{"formula": "CoVTe₄", "sg": "No. 187", "xc": "rev-vdW-DF2", "crystallographic density Dx [g/cc]": 7.103, "average nearest-neighbor distance ⟨dNN⟩ [Å]": 2.633, "lattice parameter a [Å]": 3.609, "c-axis lattice parameter [Å]": 12.86, "mean bond length between the Co site and its 6 nearest neighbours [Å]": 2.561}